r2SCAN+rVV10 gives triclinic TlReO4 [P-1] an E_form of -1.65 eV atom⁻¹.
r2SCAN+rVV10 gives Hf5Sn2Te2S10 [C2/m] an E_form of -1.42 eV atom⁻¹.
optB86b-vdW gives hexagonal TaI3Br2 [P-62c] an E_form of -0.56 eV atom⁻¹.
HSE06 predicts that monoclinic TiSi2O6 [C2] has an E_form of -2.99 eV atom⁻¹.
r2SCAN gives cubic Y2GeS4 [Fd-3m] an E_form of -1.71 eV atom⁻¹.
r2SCAN+U predicts that orthorhombic RbBaCrO4 [Ama2] has an E_form of -2.36 eV atom⁻¹.
As measured, MnSO4 (Cmcm) has a formation enthalpy of -254.6 kcal/mol (298 K, evaluated from literature data). r2SCAN+U gives tetragonal MnSO4 [I41/a] an E_form of -1.76 eV atom⁻¹.
r2SCAN+rVV10 gives tetragonal Cs3AuO2 [P42/mnm] an E_form of -1.17 eV atom⁻¹.
r2SCAN gives orthorhombic RbCdBrCl2 [Cmmm] an E_form of -1.64 eV atom⁻¹.
r2SCAN predicts that orthorhombic MnFeP has an E_form of -0.50 eV atom⁻¹.
r2SCAN+rVV10 gives monoclinic Rb2AgAuI6 [P21/c] an E_form of -0.79 eV atom⁻¹.
PBE gives tetragonal W2Ru5SnB2 [P4/mbm] an E_form of -0.15 eV atom⁻¹.
PBEsol predicts that monoclinic Na2Mn2Si2O7 [C2] has an E_form of -2.14 eV atom⁻¹.
r2SCAN gives monoclinic KSb(AsO4)2 [C2/m] an E_form of -1.51 eV atom⁻¹.
PBE predicts that rhombohedral Mg2FeTiO6 [R3] has an E_form of -2.34 eV atom⁻¹.
r2SCAN predicts that Bi2SiO5 [C2/m] has an E_form of -1.94 eV atom⁻¹.
r2SCAN predicts that rhombohedral U5AlC3 [R-3m] has an E_form of -0.23 eV atom⁻¹.
r2SCAN+rVV10 predicts that triclinic Fe4Br2Cl13 [P1] has an E_form of -0.95 eV atom⁻¹.
r2SCANh predicts that cubic Mg4P2Po [Fd-3m] has an E_form of -0.83 eV atom⁻¹.
r2SCAN gives Ca7As3 [P63mc] an E_form of -1.02 eV atom⁻¹.
PBE gives LiMn2F6 [C2/c] an E_form of -2.52 eV atom⁻¹.
PBE gives monoclinic NaAlSbCl7 [Cc] an E_form of -1.39 eV atom⁻¹.
r2SCAN+rVV10 predicts that triclinic RbMoS2 [P-1] has an E_form of -1.01 eV atom⁻¹.
r2SCAN+rVV10 predicts that RbScSe2 [P63/mmc] has an E_form of -1.87 eV atom⁻¹.
r2SCAN predicts that ZrCoRuAl [I-4m2] has an E_form of -0.62 eV atom⁻¹.
r2SCAN+rVV10 gives trigonal RbPt2RhS6 [P-31m] an E_form of -0.69 eV atom⁻¹.
r2SCAN gives trigonal K2HfI6 [P-3m1] an E_form of -1.33 eV atom⁻¹.
r2SCAN+rVV10 gives orthorhombic Tl2HgTe2 [Pbam] an E_form of -0.22 eV atom⁻¹.
r2SCAN gives hexagonal MnBe [P63/mmc] an E_form of -0.05 eV atom⁻¹.
r2SCAN+rVV10 gives ZrOF2 [P4/mmm] an E_form of -3.79 eV atom⁻¹.
r2SCAN gives trigonal Ni2PtZnAl2 [P-3m1] (no spin) an E_form of -0.65 eV atom⁻¹.
r2SCAN+rVV10 predicts that orthorhombic TlCaI3 [Cmcm] has an E_form of -1.41 eV atom⁻¹.